First-principles data

crystal & case & theory & remark & result \\
\hline
HfO$_2$(001) (monoclinic, aminated, 3.8 bridging NH$_2$ + 3.8 bridging OH per nm²) & Cl atom (bonded to B; accepting an H bond from N; one of 2 alike) of intact adsorbed BCl3, coverage = 0.95/nm2 & PBEsol ΔSCF on r²SCAN+rVV10 geometries & its lab check passed, but had no case like this; the surface is metastable, as it has a lower form & binding energy E$_b$ of the chlorine 2p3/2 level with respect to the vacuum level of the surface without adsorbates (calibrated to one measured line) 203.52 eV \\
pristine Co(0001) & Cl atom (in BCl2; bonded to B, and to Co of the surface; one of 2 alike) of the adsorbed product of the step BCl3 → BCl2* + Cl*, coverage = 1.19/nm2 & RPBE ΔSCF on r²SCAN+rVV10 geometries & its lab check passed, but had no case like this; the product may have lower forms & Cl 2p3/2 binding energy (referenced to the Fermi level, calibrated to one measured line) 199.13 eV \\
Si0.5Ge0.5(100)-(2×1), with one Cl on each dimer atom & Cl atom (in CH3AlCl; bonded to Al) of reacted AlMe2Cl (split into CH3AlCl2 (with Cl from the slab, on Cl) and CH3 (on Si)), coverage 0.82 per nm² & HSE06 ΔSCF on r²SCAN+rVV10 geometries & its lab check passed, but had no case like this; one random arrangement of the alloy; other products may be lower & binding energy E$_b$ of the chlorine 2p3/2 level with respect to the vacuum level of the surface without adsorbates (calibrated to one measured line) 204.22 eV \\
α-cristobalite SiO2(101) with 4.9 Si-H per nm² & Cl atom (bonded to Al; one of 3 alike) of intact adsorbed AlCl3, coverage 0.61 per nm² & HSE06 ΔSCF on r²SCAN+rVV10 geometries & its lab check passed, but had no case like this & binding energy E$_b$ of the chlorine 2p3/2 level with respect to the vacuum level of the surface without adsorbates (calibrated to one measured line) 204.38 eV \\